When O at the coincidence interface of Mo(110) with two sheets of graphene (one solute atom per 1.12 nm², matched at 16:22 surface cells, rotated by 6.2°, graphene strained by -0.1% and -2.6%) is calculated with RPBE+D4 (remark: not checked against measurements; an idealized interface, with no sites tried inside the graphene; its dispersion energy is unsure; its electronic state is unsure), the lowest segregation energy, referenced to an interstitial site in bulk Mo (negative values favour segregation) is -3.38 eV.